{"compound": "WZrS2Se2", "space_group": "P3m1", "system": "+1.6% (0001) biaxial strain", "method": "HSE06", "average DOS within approximately ±0.2 eV of the Fermi level [states/eV per atom]": 0.220}